Compound & Theory & Remark & Minimum energy thermochemically required for the reaction at 0 K [eV] \\
\hline
gas-phase dissociative ionization e⁻ + TeMe(OSiMe3) → Te(OSiMe3) + CH3⁺ + 2 e⁻ & CCSD(T)//ωB97X-D3(BJ) & not checked against measurements & 12.04 \\